SiC (P6_3/mmc) was studied in GFN1-xTB (tight binding), where its mh* (harmonic average over directions) equals 1.712 m_e. Experiment gives SiC (α, hexagonal, P63mc) a hole mass of 1 m_e.

Within PBEsol+D3, anti-Ruddlesden–Popper Ba4As2O (I4/mmm) is found to have a mh* (harmonic average over directions) of 0.261 m_e.

Within r2SCAN, HfMg2SiO6 (R3) (remark: doubtful) is found to have a mh* (harmonic average over directions) of 2.992 m_e.

Within PBE, CsO (Immm) (+3% uniaxial strain along [001]) is found to have a mh* (harmonic average over directions) of 2.048 m_e.

Within PBEsol+U, TiSnPb2O6 (Fm-3m) (under biaxial strain of -1.5% in the (001) plane) is found to have a mh* (harmonic average over directions) of 0.484 m_e, a strain-induced change in total energy of 6.117 meV/atom and a mean biaxial stress (tension positive) of -5.257 GPa.

Within PBEsol, HfGe2SiO8 (P3) (remark: doubtful) is found to have a mh* (harmonic average over directions) of 2.761 m_e.

SnSi4C5 (R3m) was studied in LAK, where its mh* (harmonic average over directions) equals 0.625 m_e.

Within PBEsol, an isolated sheet of PdPtS4 (strained +3% along both in-plane axes) is found to have a mh* (harmonic average over directions) of 1.006 m_e, a strain-induced change in total energy of 19.30 meV/atom and a mean in-plane 2D stress (positive = tensile) of 2.808 N/m.

Within PBEsol+U, Re2AuNaO8 (I-4) (remark: doubtful) is found to have a mh* (harmonic average over directions) of 3.039 m_e.

Mg5ZnO6 (Cmmm) was studied in PBE, where its mh* (harmonic average over directions) equals 0.852 m_e, its shear modulus (VRH average) equals 108.2 GPa, its Hill-averaged Young's modulus equals 263.2 GPa, its Poisson's ratio νH in the Hill approximation equals 0.216 and its polycrystalline P-wave velocity equals 8.599 km/s.

Within PBEsol, Ga3AlAs4 (R3m) is found to have a mh* (harmonic average over directions) of 0.101 m_e.

Within PBEsol, Ge2N2O (Cmc2_1) is found to have a mh* (harmonic average over directions) of 1.594 m_e.

HfZrPbSrO6 (Pm) was studied in PBE (remark: doubtful), where its mh* (harmonic average over directions) equals 1.753 m_e.

B4N3P (Cm) (+3.6% [010]/[100] shear strain) was studied in PBE, where its mh* (harmonic average over directions) equals 0.359 m_e, its strain-induced change in total energy equals 6.783 meV/atom and its τ equals 8.091 GPa.

TaScBa2O6 (Pmm2) was studied in LAK (remark: doubtful), where its mh* (harmonic average over directions) equals 1.698 m_e.

A sheet of Sc2SeTe2 (+2% uniaxial strain in its plane, at right angles to a shortest lattice vector) was studied in optB88-vdW, where its mh* (harmonic average over directions) equals 0.193 m_e, its strain-induced change in total energy equals 2.702 meV/atom and its uniaxial membrane stress (negative in compression) equals 1.503 N/m.

Within PBE, Sn3Ge2SiN8 (Pm) (ε_[100] = +0.75%, uniaxial) (remark: doubtful) is found to have a mh* (harmonic average over directions) of 1.693 m_e.

Sn3S4Se2 (P3m1) was studied in LDA, where its mh* (harmonic average over directions) equals 0.671 m_e.

PbCdTe2 (R3m) was studied in PW91, where its mh* (harmonic average over directions) equals 0.503 m_e, its elastic constant C11 equals 33.54 GPa, its elastic constant C12 equals 23.30 GPa, its elastic constant C13 equals 23.23 GPa and its elastic constant C33 equals 43.65 GPa.

Within SCAN, AlGaAsSb (P3m1) is found to have a mh* (harmonic average over directions) of 0.154 m_e.

GaB2As3 (Imm2) was studied in r2SCAN, where its mh* (harmonic average over directions) equals 0.205 m_e.

Within r2SCAN, NbBiPb2O6 (Amm2) (under biaxial strain of -1% in the (010) plane) is found to have a mh* (harmonic average over directions) of 0.671 m_e, a strain-induced change in total energy of 0.967 meV/atom and a mean biaxial stress (tension positive) of -0.936 GPa.

Al3GaZn6O12 (Cm) was studied in mBJ, where its mh* (harmonic average over directions) equals 1.806 m_e.

Within LDA, NaCl-type MgSe is found to have a mh* (harmonic average over directions) of 0.332 m_e.

InGa4AlN6 (Cm) (+2% biaxial strain in the (010) plane) was studied in PBE, where its mh* (harmonic average over directions) equals 0.373 m_e, its strain-induced change in total energy equals 9.902 meV/atom and its mean biaxial stress (tension positive) equals 6.623 GPa.

Within PBEsol, AgSeVO5 (Pbcm) (under biaxial strain of -0.75% in the (100) plane) is found to have a mh* (harmonic average over directions) of 2.776 m_e, a strain-induced change in total energy of 0.644 meV/atom and a mean biaxial stress (tension positive) of -0.891 GPa.

Within PBEsol, SiGe2N4 (P2_1/m) (+4.5% [001]/[010] shear strain) is found to have a mh* (harmonic average over directions) of 1.251 m_e, a strain-induced change in total energy of 5.339 meV/atom and a τ of 3.201 GPa.

Within rSCAN, TaHf2ScO8 (I-4) (under biaxial strain of +3% in the (001) plane) is found to have a mh* (harmonic average over directions) of 1.573 m_e.

cubic HfPbO3 (Pm-3m) was studied in GLLB-SC, where its mh* (harmonic average over directions) equals 0.603 m_e.

Within PBE+D3(BJ), CsNiCl3-type CdCsBr3 (remark: doubtful) is found to have a mh* (harmonic average over directions) of 0.989 m_e.

Within PBEsol, Li2CdZnF6 (R3) (-1.5% biaxial strain in the (11-20) plane) (remark: doubtful) is found to have a mh* (harmonic average over directions) of 4.095 m_e.

Within r2SCAN, ScGa5N6 (R3) (using the Ga5AlN6 cell parameters) is found to have a mh* (harmonic average over directions) of 0.632 m_e.